r2SCAN+U+rVV10 gives VOCl (space group Pmmn) (at 600 K) a median speed of the phonons responsible for heat conduction along the easiest heat-flow direction of 3.0 km/s and a median phonon lifetime (heat-carrying modes, κ_max direction) of 3.5 ps.